Simulation summary

formula  system  method  remark  overall barrier (largest rise from any state to a later one, desorption included) [eV]
amorphous SiO2 with 4.1 Si-CH3 per nm²  etch step (*O)3Si(CH3) + HF(g) + H2O(g) → (*O)2SiF(CH3) + *OH + H2O(g) (HF breaking the Si-O back bond, with H2O as the proton's relay), at the Si that starts bonded to O at 1.62, O at 1.64, O at 1.67 and C at 1.85 Å, whose 1.62 Å bond breaks, 1.45 nm² cell  HSE06-D3(BJ)//r²SCAN+rVV10 with a ωB97M-V cluster correction  r2SCAN+rVV10 missed its lab check on barriers; a better way to the gas may need less; may include the release of crowding strain; one patch of a glass that a learned potential made; one site of one small amorphous model  1.01